Within r2SCAN+U, a random alloy of Ni2.167Co0.833V2O8 [Cmce] is found to have a mixing energy of 0.5 meV/atom, an interaction parameter of 0.012 eV per shared site, a density of 4.81 g/cm³ and a volume above Vegard's law of 0.0 %.
Within HSE06 hybrid DFT, a (100) slab of La2SiO4Se [Pbcm, #57] (outermost layer Se, subsurface La, from the bulk band edges) is found to have an ionization potential of 6.0 eV.
Within r2SCAN+U+rVV10, the (0001) surface of Ni2Ge(BO3)2 [R-3] (ending in half a plane of Ge over BO3, from the bulk band edges) is found to have an electron affinity of 2.7 eV.
Within r2SCAN with HSE06 band edges, Cr on Cu's site in Cu2In2SeS3 [C2] (in the growth that favours it most) is found to have a formation energy with Fermi level at valence band top (charge +2) of 0.89 eV, a formation energy with Fermi level at valence band top (charge +1) of 0.57 eV and a formation energy with Fermi level at valence band top (charge 0) of 1.49 eV.
The (10-10) surface of K3Ta3O6(BO3)2 [P-62m] (ending in half a plane of O over K) was studied in r2SCAN meta-GGA, where its filled surface states above valence top equals 1.55 eV and its tensile surface stress averaged over directions equals 2.5 N/m.
Within r2SCAN+rVV10 with HSE06 band edges, a Se monovacancy in ordered CdTe0.75Se0.25 [R3m, #160] (growth conditions giving the lowest defect formation energy) (remark: further charges may be stable) is found to have a formation energy with Fermi level in mid gap of 1.41 eV.
Within r2SCAN meta-GGA, a dilute Al solute in Ta4C3N [Pm-3m] (remark: it replaces Ta) is found to have a heat of solution at saturation of 1.36 eV and a change of volume of -2.9 Å³ per solute atom.
Within r2SCAN with HSE06 band edges, a Pr dopant on a Ba site in BaGeSi3O9 [P-6c2, #188] (remark: 4f levels left out) is found to have a transition level above valence band (+1/0) of 4.75 eV, a transition level below conduction band (+1/0) of 1.25 eV, a transition level above valence band (0/-1) of 5.06 eV and a transition level below conduction band (0/-1) of 0.93 eV.
C on P's site in SrCaZnP2 [Cmc21] (site 4a at 0 0.17 0.73, in the growth that favours it most) was studied in r2SCAN with HSE06 band edges (remark: further charges may be stable), where its formation energy with Fermi level in mid gap equals 2.49 eV.
Within r2SCAN with HSE06 band edges, an O monovacancy in In4Sn3O12 [P1, #1] (1a (0.57, 0.1, 0.46), allowed μ_i giving the lowest defect ΔH_f) (remark: further charges may be stable) is found to have a formation energy with Fermi level in mid gap of -2.00 eV.
A (11-1) slab of M'-dysprosium orthotantalate (outermost layer O, subsurface 2 O) was studied in r2SCAN meta-GGA, where its surface energy equals 1.0 J/m².
A Si dopant on an Al site in rhombohedral BiAlO3 was studied in r2SCAN with HSE06 band edges, where its transition level above valence band (+1/0) equals 4.14 eV and its transition level below conduction band (+1/0) equals 0.00 eV.
Ca on Al's site next to Sc on Al's site in wurtzite AlN [P63mc] was studied in PBE0, where its binding energy (positive if they attract) (Ca_Al(+1) + Sc_Al(0) → Ca_Al–Sc_Al(+1)) equals -0.02 eV, its binding energy (positive if they attract) (Ca_Al(0) + Sc_Al(0) → Ca_Al–Sc_Al(0)) equals -0.02 eV and its binding energy (positive if they attract) (Ca_Al(-1) + Sc_Al(0) → Ca_Al–Sc_Al(-1)) equals 0.00 eV.
A Se dopant on a Br site in SrThBr6 [Pmma, #51] (crystallographic site 4i, (x, y, z) = (0.07, 0, 0.86)) was studied in r2SCAN+rVV10 with HSE06 band edges, where its unpaired electrons (charge +2) equals 1, its unpaired electrons (charge +1) equals 0.00, its unpaired electrons (charge 0) equals 1 and its unpaired electrons (charge -1) equals 0.00.
Within r2SCAN with HSE06 band edges, La on Ca's site in Ca2SnO4 [Imma] (site 4e at 0 0.25 0.61, in the growth that favours it most) is found to have a formation energy with Fermi level at valence band top (charge +1) of -2.54 eV, a formation energy with Fermi level at valence band top (charge 0) of 1.14 eV and a formation energy with Fermi level at valence band top (charge -1) of 4.96 eV.
Within r2SCAN+rVV10, a neutral Tl monovacancy in Tl9SmTe6 [I4/m, #87] (lattice site 2a (0 0 0), μ_Tl at the Tl-rich limit) is found to have a defect formation energy of 0.8 eV.
Within r2SCAN with HSE06 band edges, Ge on the Zn site in CdZnGe2P4 [I-4, #82] is found to have a zero phonon line (electron capture at charge +2) of 0.95 eV, a relaxation energy (electron capture at charge +2) of 0.21 eV, a mean phonon energy (electron capture at charge +2) of 28 meV, a lower bound on the Huang Rhys factor (electron capture at charge +2) of 7.7, a classical barrier to nonradiative capture (electron capture at charge +2) of 0.64 eV and an emission peak if radiative (electron capture at charge +2) of 0.74 eV.
A complex of a N dopant on an O site and a N dopant on an O site in quartz (silicon(IV) oxide) [P3221, #154] was studied in PBE0 (remark: the host may rearrange around N_O–N_O(+2)), where its binding energy (positive if they attract) (N_O(+1) + N_O(+1) → N_O–N_O(+2)) equals 1.76 eV.
Within HSE06 hybrid DFT, a Nb dopant on a Hf site in Ca2HfO4 [Pbam, #55] is found to have a transition level above valence band (+1/0) of 3.64 eV, a transition level below conduction band (+1/0) of 1.82 eV, a transition level above valence band (0/-1) of 4.80 eV and a transition level below conduction band (0/-1) of 0.66 eV.
Interstitial H in CuNbO3 [P21/c] was studied in r2SCAN with HSE06 band edges, where its transition level below conduction band (+1/0) equals 0.01 eV.
Within r2SCAN meta-GGA, CrFeP [Pnma, #62] is found to have a calculated band gap of 0.6 eV.
Within HSE06 hybrid DFT, a (1-13) slab of Li4TeO5 [P-1, #2] (outermost layer Li4TeO5, subsurface Li4TeO5, from the bulk band edges) is found to have an electron affinity of 2.5 eV.
A neutral Al monovacancy in FeCoAl12 [Amm2, #38] (4c site (0.35, 0, 0.39), under Al-rich conditions) was studied in r2SCAN meta-GGA, where its defect formation energy equals 0.1 eV.
Interstitial Si in 21R-SiC [R3m] (in the growth that favours it most) was studied in r2SCAN with HSE06 band edges (remark: further charges may be stable), where its formation energy with Fermi level at valence band top (charge +4) equals 2.45 eV, its formation energy with Fermi level at valence band top (charge +3) equals 3.94 eV, its formation energy with Fermi level at valence band top (charge +2) equals 4.92 eV, its formation energy with Fermi level at valence band top (charge +1) equals 7.35 eV and its formation energy with Fermi level at valence band top (charge 0) equals 9.75 eV.